DFT results

## PdAgO2 (C2/m), (100) surface, 5.7 Å film
MS0 results
electron affinity (EA): 4.0 eV

## InAl$_4$As$_4$Sb (No. 160)
DFT (LDA) results
remark: doubtful: it includes the strain energy of another functional's geometry
formation energy per atom: -0.3 eV per atom